DFT results

TlMnInBr6 (P-31c) by r²SCAN+U+rVV10 -> effective mass of electrons 0.94 m₀
trigonal Rb3Na(BO3)2 (P-3m1) by DFT-r2SCAN -> effective mass of electrons 13.00 m₀
hexagonal RaAl(BO3)F2 (P-62c) by DFT-r2SCAN -> effective mass of electrons 0.42 m₀
NaCoZr2F11 (C2/m) by r²SCAN+U -> effective mass of electrons 23.00 m₀
monoclinic BaZrBr6 (C2/m) by r²SCAN+rVV10 -> effective mass of electrons 1.90 m₀
triclinic C34H32CoN6O6 (P-1) by r²SCAN+rVV10 -> effective mass of electrons 5.40 m₀
RbCaTaS4 (P21/m) by r²SCAN+rVV10 -> effective mass of electrons 1.40 m₀
orthorhombic Fe2Mo3O8 (Cmc21) by r²SCAN+U -> effective mass of electrons 11.00 m₀
tetragonal LiTl2AgS4 (I-4) by r²SCAN+rVV10 -> effective mass of electrons 0.16 m₀
orthorhombic CaGa2Se4 (Cccm) by r²SCAN+rVV10 -> effective mass of electrons 0.38 m₀
tetragonal Sr11Ge4N6 (P4/nbm) by DFT-r2SCAN -> effective mass of electrons 2.40 m₀
C13H11N3O (P-1) by r²SCAN+rVV10 -> effective mass of electrons 4.60 m₀
CaPaNb2O8 (I-4) by DFT-r2SCAN -> effective mass of electrons 8.00 m₀
triclinic C9H9ClN2O2 (P-1) by r²SCAN+rVV10 -> effective mass of electrons 3.40 m₀
orthorhombic Ca2ZrS4 (Pbam) by DFT-r2SCAN -> effective mass of electrons 0.79 m₀
monoclinic SrIn2I4 (C2/m) by r²SCAN+rVV10 -> effective mass of electrons 0.53 m₀
orthorhombic Li2NpSe3 (Cmmm) by DFT-r2SCAN -> effective mass of electrons 6.30 m₀
Zn2P2S7 (C2) by DFT-r2SCAN -> effective mass of electrons 1.00 m₀
triclinic ZnInAlTe2Se2 (P1) by r²SCAN+rVV10 -> effective mass of electrons 0.27 m₀
CeAcPa2O8 (I-4m2) by DFT-r2SCAN -> effective mass of electrons 3.70 m₀
β-FeSO4 by r²SCAN+U -> effective mass of electrons 32.00 m₀
monoclinic C12H17IO3 (P21) by r²SCAN+rVV10 -> effective mass of electrons 4.60 m₀
orthorhombic Cs2MgZnP2 (Ibam) by r²SCAN+rVV10 -> effective mass of electrons 0.39 m₀
monoclinic K2U2SnTe6 (C2/m) by r²SCAN+rVV10 -> effective mass of electrons 2.90 m₀
tetragonal La2MnZnAs2O2 (P-4m2) by DFT-r2SCAN -> effective mass of electrons 0.72 m₀
orthorhombic K2NaAlSb2 (Ibam) by r²SCAN+rVV10 -> effective mass of electrons 0.65 m₀
triclinic Mn3Cr3V2O16 (P1) by r²SCAN+U -> effective mass of electrons 13.00 m₀
monoclinic Cs2NaNiF6 (C2/m) by r²SCAN+U -> effective mass of electrons 13.00 m₀
NaTi2V3O12 (R-3c) by DFT-r2SCAN -> effective mass of electrons 2.00 m₀
monoclinic K2MgSn2S6 (C2/m) by r²SCAN+rVV10 -> effective mass of electrons 0.77 m₀
Ag(HF2)F3 (P-1) by r²SCAN+rVV10 -> effective mass of electrons 0.43 m₀
trigonal KAgHfCl6 (P-31c) by r²SCAN+rVV10 -> effective mass of electrons 5.10 m₀